DFT results

According to HSE06 on r2SCAN+rVV10 geometries, the noncentrosymmetric orthorhombic Pca2₁ polymorph of ZrO2 ((011) epitaxial film, in-plane biaxial strain 0%) (remark: not checked against measurements) has a theoretical band gap of 5.52 eV.
According to r2SCAN, polar orthorhombic (Pca21) HfO2 (clamped to the polar phase's (101) plane at 0% biaxial strain, in its own lowest orientation) (remark: not checked against measurements) has a theoretical band gap of 4.98 eV.
At the r2SCAN level, polar orthorhombic (Pca21) HfO2 with Be on 3.12% of the cation sites and compensating vacancies on 1.56% of the O sites ((001) film at 0% biaxial strain, one quasi-random Hf31BeO63 cell) (remark: not checked against measurements) shows a theoretical band gap (counting any defect levels) of 4.34 eV.
According to HSE06 on r2SCAN+rVV10 geometries, Ca-doped antipolar orthorhombic Pbca Hf0.5Zr0.5O2 with 3.12% Ca on the cation sites and 1.56% charge-compensating O vacancies on the O sites (no applied stress, one SQS realization with cell contents Zr16Hf15CaO63) (remark: not checked against measurements) has a theoretical band gap (counting any defect levels) of 5.43 eV.
According to HSE06 on r2SCAN+rVV10 geometries, titanium-doped Hf0.5Zr0.5O2, monoclinic P21/c polymorph, 12.5% cation-site doping (no applied stress, one SQS realization with cell contents Hf14Zr14Ti4O64) (remark: not checked against measurements) has a theoretical band gap (counting any defect levels) of 4.60 eV.
At the DD-PBE0 on r2SCAN+rVV10 geometries level, SrZrO3 perovskite (biaxially strained (111) film, ε = +2%, space group P21/c) (remark: not checked against measurements) shows a theoretical band gap of 5.63 eV.
According to rev-vdW-DF2, a parallel bilayer of MoS2 in AbA BcB stacking (under a vertical pressure of 0.5 GPa, sites lettered from the bottom, anions in capitals) (remark: not checked against measurements) has a theoretical band gap of 1.21 eV.
At the HSE06 on r2SCAN+rVV10 geometries level, La-doped wurtzite Al0.67Sc0.33N with La on 8.33% of cation sites ((0001) thin film, in-plane biaxial strain +3%, one Al28Sc16La4N48 quasirandom supercell, homogeneous ferroelectric switching along the path through the planar h-BN-like configuration) shows a theoretical band gap (at the transition state) of 2.17 eV.
According to HSE06 on r2SCAN+rVV10 geometries, monoclinic P21/c HfO2 with 3.12% cation-site Ba doping and 1.56% of O sites vacant for charge compensation (in-plane cell vectors of the polar phase's (001) plane scaled by +1% biaxial strain, own orientation of lowest energy, one special quasi-random Hf31BaO63 cell) (remark: not checked against measurements) has a theoretical band gap (counting any defect levels) of 5.68 eV.
At the HSE06 on r2SCAN+rVV10 geometries level, polar o-Hf0.5Zr0.5O2 with 6.25% of the cations replaced by La and 1.56% of the O sites left vacant as compensation ((001)-oriented film at -1% biaxial strain, single Hf15Zr15La2O63 special quasirandom structure) (remark: not checked against measurements) shows a theoretical band gap (counting any defect levels) of 5.06 eV.
According to HSE06 on r2SCAN+rVV10 geometries, silicon-doped ZrO2, monoclinic P21/c polymorph, 6.25% cation-site doping (in-plane cell vectors of the polar phase's (001) plane scaled by +1% biaxial strain, own orientation of lowest energy, one special quasi-random Zr30Si2O64 cell) (remark: not checked against measurements) has a theoretical band gap (counting any defect levels) of 5.46 eV.
At the DD-PBE0 on r2SCAN+rVV10 geometries level, perovskite-phase BaTiO3 with Y occupying 1 of the Ti sites and F occupying 1 of the O sites in 8 formula units (lowest-energy config. found, stress σ = 0, s.g. P1) (remark: not checked against measurements) shows a theoretical band gap of 4.06 eV.
According to PBEsol, monoclinic (P21/c) ZrO2 with Ga on 12.5% of the cation sites and F on 6.25% of the anion sites (stress-free, one quasi-random Zr28Ga4O60F4 cell) (remark: not checked against measurements) has a theoretical band gap (counting any defect levels) of 3.63 eV.
According to HSE06 on r2SCAN+rVV10 geometries, zinc blende Al0.67Sc0.33N with Ti on 6.25% of the cation sites and compensating vacancies on 2.08% of the cation sites (stress-free, one quasi-random Al28Sc16Ti3N48 cell) (remark: this method missed its lab check) has a theoretical band gap (counting any defect levels) of 2.66 eV.
According to DD-PBE0 on r2SCAN+rVV10 geometries, anatase TiO2:Ba,Ta (1 Ba and 2 Ta at Ti sites, 8-formula-unit cell) (lowest-energy config. found, stress σ = 0, s.g. P2) (remark: not checked against measurements) has a theoretical band gap of 3.60 eV.
At the r2SCAN+rVV10 level, perovskite-phase CaTiO3 with La occupying 1 of the Ca sites and N occupying 1 of the O sites in 8 formula units (lowest-energy config. found, stress σ = 0, s.g. P1) (remark: not checked against measurements) shows a theoretical band gap of 2.16 eV.